formula; space group; system; method; remark; result
SiH2Cl adsorbate on CoSi2(111) (Si termination) precovered with diisopropylacetamidinate at 1.3 nm⁻²; -; 1.49 nm² cell, iPr-amd: N,N'-diisopropylacetamidinate; rev-vdW-DF2; -; "shortest interfacial Si–Co bond, adsorbate Si to surface Co 2.29 angstrom; nearest-neighbor distance from adsorbate Si to surface Si 2.72 angstrom; internal Si-H bond length of the adsorbate 1.50 angstrom; internal Si-Cl bond length of the adsorbate 2.17 angstrom"
GaInO4Zn; P2/m; W_In–O_i pair, cation-ordered model, 6-fold O-coordinated In site, mean neighbour distance 2.19 Å, spin moment 0 μB at charge +1 and 1 μB at charge 0, higher-energy local minimum at charge +1; DD-r2SCAN; -; "generalised configuration coordinate offset ΔQ between the +1 and 0 charge states 2.56 amu^½ Å; largest single-atom relaxation between charge states +1 and 0 0.13 angstrom"
wurtzite OZn; -; Ag_Zn–N_O pair, charge state +2, C1 symmetry, close to Cs; RPBE at r2SCAN's lattice; -; nitrogen–oxygen bond distance in the defect center 1.258 angstrom
gaseous PhSH; -; name: benzenethiol; binary-encounter-Bethe (BEB) theory on G0W0 levels//ωB97X-D3(BJ); not checked against measurements; "total ionisation cross section σ_ion for 70 eV electrons 18.1 Å²; total ionisation cross section σ_ion for 100 eV electrons 17.4 Å²; total ionisation cross section σ_ion for 200 eV electrons 13.5 Å²; total ionisation cross section σ_ion for 500 eV electrons 7.77 Å²; total ionisation cross section σ_ion for 1000 eV electrons 4.68 Å²"